crystal	symmetry	theory	remark	energy of mixing from ZrHfSiO6 and ZrPbSiO6 in the P2 structure [meV/atom]
Zr₂HfPbSi₂O₁₂	C2, no. 5	r2SCAN+rVV10	doubtful: it includes the strain energy of another functional's geometry	-1.048